First-principles data

formula  space group  system  measured  method  remark  result
PtNiSi2  Pmc2_1  -  -  DFT (PBE)  -  near-Fermi-level density of states (DOS, window half-width ≈ 0.2 eV) 0.257 states/eV per atom
(100) SrCdSi3 surface  I4mm  9.3 Å thick film  -  DFT (PBE)  -  average nearest-neighbour interatomic distance 2.645 Å; film thickness t from the outermost nuclear positions 7.051 Å; smallest interatomic separation 2.394 Å
Sr3In  Fm-3m  -  -  RPBE  -  Poisson's ratio (Voigt–Reuss–Hill average) 0.315
m-HfO2  -  Nb_Hf center, 12.5% Nb-doped  -  DFT (PBE)  -  a-axis length 5.132 Å; unit-cell edge length b 5.176 Å; lattice parameter c 5.331 Å; average nearest-neighbor distance at the 7-coordinate dopant site 2.138 Å; atomic volume change ΔΩ/Ω0 -0.440 %
(110) AlAs surface  -  14.2 Å thick film  -  DFT (PBE)  -  surface formation energy 0.72 J/m2
SnBiSbSe4  -  2D sheet  -  SCAN  -  ionization potential 5.68 eV
MgZnLa4O8  Cmmm  -  -  DFT (PBEsol)  doubtful: the cell and its end members may not have kept one structure  mixing energy relative to MgLa2O4 and ZnLa2O4 in the I4/mmm structure -0.116 meV/atom
SnPtS2Se2  C2/m  2D sheet, number of layers: 1  -  HSE06@PBE  -  theoretical direct gap Eg,dir 1.775 eV
Ta2VC3  Immm  -  -  DFT (PBEsol)  -  ΔEf -0.59 eV per atom
B2AsSb  P-4m2  -  -  HSE06@PBE  -  theoretical bandgap 1.39 eV
NbMoS3Se  P3m1  Br_Se center, on 1 of 4 sublattice sites  -  PBE+D3(BJ)  -  a-axis length 3.250 Å; lattice parameter c 12.21 Å; average nearest-neighbor distance at the 3-coordinate dopant site 2.646 Å; atomic volume change ΔΩ/Ω0 0.419 %
GeS2  P3221  (10-10) surface, 11.5 Å film  bulk GeS2 (phase not stated): band gap = 3.4 eV  DFT-LDA  -  theoretical bandgap 1.79 eV